Calculated properties

1. orthorhombic thorium selenide (ThSe$_{2}$) in Pnma: derived from AMSET without the carriers' screening of phonons (r2SCAN's bands fitted to HSE06's, with spin-orbit coupling), and from the phonons' Boltzmann equation (r2SCAN+rVV10) ZT_max (p-type, T = 600 K, κ$_{ph}$ scaled from 300 K) 0.408
2. monoclinic Mg$_{2}$BN$_{2}$Br in C2/c: derived from AMSET without the carriers' screening of phonons (r2SCAN's bands fitted to HSE06's, with spin-orbit coupling), and from the phonons' Boltzmann equation (r2SCAN) ZT_max (p-type, T = 600 K, κ$_{ph}$ scaled from 300 K) 0.055
3. tetragonal magnesium tin phosphide (MgSnP$_{2}$) in I-42d: derived from AMSET without the carriers' screening of phonons (r2SCAN's bands fitted to HSE06's, with spin-orbit coupling), and from the phonons' Boltzmann equation (r2SCAN+rVV10) ZT_max (p-type, T = 600 K, κ$_{ph}$ scaled from 300 K) 0.163
4. orthorhombic lithium palladium oxide (Li$_{2}$PdO$_{2}$) in Immm: derived from AMSET without the carriers' screening of phonons (r2SCAN's bands fitted to HSE06's, with spin-orbit coupling), and from the phonons' Boltzmann equation (r2SCAN+rVV10) ZT_max (p-type, T = 600 K, κ$_{ph}$ scaled from 300 K) 0.050
5. Zn2TeS in I-42d, temperature: 600, bands: hse06, carriers: holes, doping: 19: derived from AMSET without the carriers' screening of phonons (r2SCAN's bands fitted to HSE06's, with spin-orbit coupling), and from the phonons' Boltzmann equation (r2SCAN) ZT_max (p-type, T = 600 K, κ$_{ph}$ scaled from 300 K) 0.082
6. orthorhombic radium niobium oxide (RaNb$_{8}$O$_{14}$) in Pbam: derived from AMSET without the carriers' screening of phonons (r2SCAN's bands fitted to HSE06's, with spin-orbit coupling), and from the phonons' Boltzmann equation (r2SCAN) ZT_max (p-type, T = 600 K, κ$_{ph}$ scaled from 300 K) 0.057
7. tetragonal In$_{2}$CdSiAs$_{4}$ in I-42m: derived from AMSET without the carriers' screening of phonons (r2SCAN's bands fitted to HSE06's, with spin-orbit coupling), and from the phonons' Boltzmann equation (r2SCAN+rVV10) ZT_max (p-type, T = 600 K, κ$_{ph}$ scaled from 300 K) 0.355
8. hexagonal aluminum sulfide (AlS) in P6$_{3}$/mmc: derived from AMSET without the carriers' screening of phonons (r2SCAN's bands fitted to HSE06's, with spin-orbit coupling), and from the phonons' Boltzmann equation (r2SCAN+rVV10) ZT_max (p-type, T = 600 K, κ$_{ph}$ scaled from 300 K) 0.025
9. triclinic NbSe$_{2}$Cl$_{2}$ in P-1: derived from AMSET without the carriers' screening of phonons (r2SCAN's bands fitted to HSE06's, with spin-orbit coupling), and from the phonons' Boltzmann equation (r2SCAN+rVV10) ZT_max (p-type, T = 600 K, κ$_{ph}$ scaled from 300 K) 0.078
10. monoclinic Al$_{2}$ZnSe$_{2}$S$_{2}$ in C2: derived from AMSET without the carriers' screening of phonons (r2SCAN's bands fitted to HSE06's, with spin-orbit coupling), and from the phonons' Boltzmann equation (r2SCAN+rVV10) ZT_max (p-type, T = 600 K, κ$_{ph}$ scaled from 300 K) 0.104
11. triclinic BaSbSe$_{2}$F in P-1: derived from AMSET without the carriers' screening of phonons (r2SCAN's bands fitted to HSE06's, with spin-orbit coupling), and from the phonons' Boltzmann equation (r2SCAN+rVV10) ZT_max (p-type, T = 600 K, κ$_{ph}$ scaled from 300 K) 0.245
12. monoclinic ZnCu$_{2}$SiTeS$_{3}$ in Cm: derived from AMSET without the carriers' screening of phonons (r2SCAN's bands fitted to HSE06's, with spin-orbit coupling), and from the phonons' Boltzmann equation (r2SCAN) ZT_max (p-type, T = 600 K, κ$_{ph}$ scaled from 300 K) 0.366